Calculated properties

La2GaTe (space group Cmcm); r2SCAN+rVV10; free path beyond which half of the heat is carried at 300 K by the Boltzmann equation in r2SCAN: 23.3 nm; share of the heat-carrying phonons' scattering that is by four-phonon collisions at 300 K by the Boltzmann equation in r2SCAN: 10.9 %
EuF2 (space group Fm-3m); r²SCAN; free path beyond which half of the heat is carried at 300 K by the Boltzmann equation in r2SCAN: 26.2 nm; share of the heat-carrying phonons' scattering that is by four-phonon collisions at 300 K by the Boltzmann equation in r2SCAN: 7.6 %
tetragonal Th4AuSe3 (space group I4/mmm); r2SCAN+rVV10; free path beyond which half of the heat is carried at 300 K by the Boltzmann equation in r2SCAN: 87.8 nm; share of the heat-carrying phonons' scattering that is by four-phonon collisions at 300 K by the Boltzmann equation in r2SCAN: 24.6 %
Au2TeS (space group Cm); r2SCAN+rVV10; free path beyond which half of the heat is carried at 300 K by the Boltzmann equation in r2SCAN: 29.6 nm; share of the heat-carrying phonons' scattering that is by four-phonon collisions at 300 K by the Boltzmann equation in r2SCAN: 17.8 %
orthorhombic Fe2SiSe4 (space group Pnma); r²SCAN; free path beyond which half of the heat is carried at 300 K by the Boltzmann equation in r2SCAN: 21.4 nm; share of the heat-carrying phonons' scattering that is by four-phonon collisions at 300 K by the Boltzmann equation in r2SCAN: 6.2 %; share of the lattice thermal conductivity in r2SCAN at 300 K that is left in grains of 50 nm: 68.8 %
pyrochlore Sn2Gd2O7; r²SCAN; free path beyond which half of the heat is carried at 300 K by the Boltzmann equation in r2SCAN: 67.7 nm; share of the heat-carrying phonons' scattering that is by four-phonon collisions at 300 K by the Boltzmann equation in r2SCAN: 14.0 %
orthorhombic Ga4BaO7 (space group Pnma); r²SCAN; free path beyond which half of the heat is carried at 300 K by the Boltzmann equation in r2SCAN: 2.5 nm; share of the heat-carrying phonons' scattering that is by four-phonon collisions at 300 K by the Boltzmann equation in r2SCAN: 16.3 %
trigonal GeSiTe3 (space group P-31m); r2SCAN+rVV10; free path beyond which half of the heat is carried at 300 K by the Boltzmann equation in r2SCAN: 30.8 nm; share of the heat-carrying phonons' scattering that is by four-phonon collisions at 300 K by the Boltzmann equation in r2SCAN: 6.4 %
hexagonal Ta7YO19 (space group P-6c2); r²SCAN; free path beyond which half of the heat is carried at 300 K by the Boltzmann equation in r2SCAN: 14.0 nm; mean lattice thermal conductivity with one isotope of each element at 300 K by the Boltzmann equation in r2SCAN: 2.32 W/(m K); share of the heat-carrying phonons' scattering that is by four-phonon collisions at 300 K by the Boltzmann equation in r2SCAN: 15.1 %
Ag6SiO4(SO4) (space group I41/amd); r²SCAN; free path beyond which half of the heat is carried at 300 K by the Boltzmann equation in r2SCAN: 10.6 nm; share of the heat-carrying phonons' scattering that is by four-phonon collisions at 300 K by the Boltzmann equation in r2SCAN: 16.4 %
cubic Ga2Pd (space group Fm-3m); r²SCAN; free path beyond which half of the heat is carried at 300 K by the Boltzmann equation in r2SCAN: 4.0 nm; share of the heat-carrying phonons' scattering that is by four-phonon collisions at 300 K by the Boltzmann equation in r2SCAN: 18.9 %
orthorhombic CuPS (space group Pnma); r²SCAN; free path beyond which half of the heat is carried at 300 K by the Boltzmann equation in r2SCAN: 155.0 nm; share of the heat-carrying phonons' scattering that is by four-phonon collisions at 300 K by the Boltzmann equation in r2SCAN: 8.7 %
tetragonal EuLi2SiTe4 (space group I-42m); r²SCAN; free path beyond which half of the heat is carried at 300 K by the Boltzmann equation in r2SCAN: 11.6 nm; share of the heat-carrying phonons' scattering that is by four-phonon collisions at 300 K by the Boltzmann equation in r2SCAN: 13.7 %
AgBi4Te7 (space group P-3m1); r2SCAN+rVV10; free path beyond which half of the heat is carried at 300 K by the Boltzmann equation in r2SCAN: 11.4 nm; share of the heat-carrying phonons' scattering that is by four-phonon collisions at 300 K by the Boltzmann equation in r2SCAN: 10.5 %
rhombohedral Sn2O3 (space group R-3); r2SCAN+rVV10; free path beyond which half of the heat is carried at 300 K by the Boltzmann equation in r2SCAN: 186.0 nm; share of the heat-carrying phonons' scattering that is by four-phonon collisions at 300 K by the Boltzmann equation in r2SCAN: 4.0 %
tetragonal ZnCuAgGeTe4 (space group I-4); r²SCAN; free path beyond which half of the heat is carried at 300 K by the Boltzmann equation in r2SCAN: 88.9 nm; share of the heat-carrying phonons' scattering that is by four-phonon collisions at 300 K by the Boltzmann equation in r2SCAN: 17.2 %
cubic NbMnCu6Se8 (space group F-43m); r²SCAN; free path beyond which half of the heat is carried at 300 K by the Boltzmann equation in r2SCAN: 109.7 nm; share of the heat-carrying phonons' scattering that is by four-phonon collisions at 300 K by the Boltzmann equation in r2SCAN: 13.6 %
rhombohedral In2ZnS4 (space group R3m); r2SCAN+rVV10; free path beyond which half of the heat is carried at 300 K by the Boltzmann equation in r2SCAN: 31.9 nm; mean lattice thermal conductivity with one isotope of each element at 300 K by the Boltzmann equation in r2SCAN: 3.90 W/(m K); share of the heat-carrying phonons' scattering that is by four-phonon collisions at 300 K by the Boltzmann equation in r2SCAN: 13.0 %
orthorhombic RhZr3O (space group Cmcm); r2SCAN+rVV10; free path beyond which half of the heat is carried at 300 K by the Boltzmann equation in r2SCAN: 31.5 nm; share of the heat-carrying phonons' scattering that is by four-phonon collisions at 300 K by the Boltzmann equation in r2SCAN: 5.2 %
tetragonal MnLaSbO (space group P4/nmm); r²SCAN; free path beyond which half of the heat is carried at 300 K by the Boltzmann equation in r2SCAN: 33.4 nm; share of the heat-carrying phonons' scattering that is by four-phonon collisions at 300 K by the Boltzmann equation in r2SCAN: 7.3 %
Ge3Te4 (space group R-3m); r2SCAN+rVV10; free path beyond which half of the heat is carried at 300 K by the Boltzmann equation in r2SCAN: 10.6 nm; share of the heat-carrying phonons' scattering that is by four-phonon collisions at 300 K by the Boltzmann equation in r2SCAN: 9.6 %
monoclinic RuNiLaSrO6 (space group Pc); r²SCAN; free path beyond which half of the heat is carried at 300 K by the Boltzmann equation in r2SCAN: 61.9 nm; share of the heat-carrying phonons' scattering that is by four-phonon collisions at 300 K by the Boltzmann equation in r2SCAN: 5.7 %
CrSbS3 (space group Pnma); r2SCAN+rVV10; free path beyond which half of the heat is carried at 300 K by the Boltzmann equation in r2SCAN: 15.3 nm; share of the heat-carrying phonons' scattering that is by four-phonon collisions at 300 K by the Boltzmann equation in r2SCAN: 12.6 %
cubic Ni3Hf3Sb4 (space group I-43d); r²SCAN; free path beyond which half of the heat is carried at 300 K by the Boltzmann equation in r2SCAN: 43.3 nm; share of the heat-carrying phonons' scattering that is by four-phonon collisions at 300 K by the Boltzmann equation in r2SCAN: 3.8 %